Calculated properties

SiOCH model surface of methylated a-SiO2 (2.8 Si-CH3/nm², 1.4 OH/nm²), reaction [C2H3O2]* + Ru(acac)2(CO)2 → [C2H3O2]Ru(acac)2(CO)* + CO (Ru(acac)2(CO)2 = bis(acetylacetonato)dicarbonylruthenium) at a full inhibitor layer of acetic acid (bound by AcOH + OH* → C2H3O2* + H2O; 0.7 per nm²), in-plane cell area 1.45 nm² by optB88-vdW//r2SCAN+rVV10 (remark: not checked against measurements; one patch of a glass that a learned potential made; the slab may have a lower form) => TS energy relative to separated reactants 1.58 eV, reaction energy to the adsorbed products, relative to the separated reactants 0.44 eV, ΔE_r for non-interacting reactants going to non-interacting products 0.69 eV
bare Cu(111), reaction Ru(EtCp)2 → C14H17Ru* + H* (by C-H scission; Ru(EtCp)2 = bis(ethylcyclopentadienyl)ruthenium) at a full inhibitor layer of butyl(dimethylamino)dimethylsilane (bound by SiMe2(nBu)(NMe2) → SiC8H20N* + ½ H2; 1.3 per nm²), less one molecule per cell,, 1.48 nm² cell by rev-vdW-DF2//r2SCAN+rVV10 (remark: not checked against measurements; an unconfirmed saddle; the inhibitors move aside, over an unknown barrier) => TS energy relative to separated reactants 0.78 eV, barrier height measured from the adsorbed state 1.73 eV, E_TS(inhibited) − E_TS(uninhibited), each at its best site 0.44 eV